Simulation summary

DFT (LDA) predicts that monoclinic AsB$_3$O$_6$ [#5] has an electron effective mass m* of 1.25 m₀. hybrid DFT (HSE06) gives HfCoPt2 [P4/mmm] a calculated band-gap energy of 0.0 eV. hybrid DFT (HSE06) predicts that SrAlB2O6 [R-3] (on the lattice of SrInB2O6) has a calculated band-gap energy of 0.0 eV. hybrid DFT (HSE06) gives tetragonal strontium platinum gallium silicide (SrPtGa$_2$Si) [#107] (at the lattice parameters of SrPtAl$_2$Si) a calculated band-gap energy of 0.0 eV. B1WC predicts that orthorhombic Ga$_3$NP$_2$ [#44] has a calculated direct band gap of 1.214 eV. WC predicts that tetragonal intermetallic Ru$_4$Ni$_2$Al$_3$Ga$_3$ [#139] has a density of states within about 0.4 eV of the Fermi energy of 0.580 states/eV per atom. DFT (r2SCAN) predicts that monoclinic Sr$_6$As$_3$ICl$_2$ [#12] has an E$_{form}$ of -1.9 eV atom⁻¹. PET-OMat-S (machine-learned potential) predicts that tetragonal ordered Hf$_{1.5}$Zr$_{0.5}$Sn [#115] (remark: without LO-TO splitting) has an ω$_{max}$(Γ) of 210 cm⁻¹. N12 gives orthorhombic intermetallic V$_5$Cr [#65] a density of states within about 0.4 eV of the Fermi energy of 1.432 states/eV per atom. hybrid DFT (HSE06) gives rhombohedral calcium iron hafnium oxide (CaFe$_2$HfO$_6$) [#146] (remark: not the ground state) a mass per unit volume of 6.103 g/cc, a mean nearest-neighbour distance of 1.991 angstrom, a unit-cell parameter a of 5.336 angstrom, a c-axis length of 14.11 angstrom and an avg. distance from Fe to its 6 NNs of 2.061 angstrom. HSEsol predicts that tetragonal MnSrCs$_2$I$_4$Br$_2$ [#139] (remark: doubtful: the cell and its end members may not have kept one structure) has a ΔH$_{mix}$ relative to Cs$_2$SrMnBr$_6$ (Fm$\bar{3}$m) and Cs$_2$SrMnI$_6$ (Fm$\bar{3}$m) of 1.351 meV per atom. DFT (r2SCAN) predicts that cubic gold copper antimonide (AuCu$_4$Sb) [#216] has a mass per unit volume of 11.04 g/cc, a mean nearest-neighbour distance of 2.617 angstrom, a unit-cell parameter a of 7.013 angstrom and an average distance from the Sb site to its 16 nearest neighbors of 2.940 angstrom.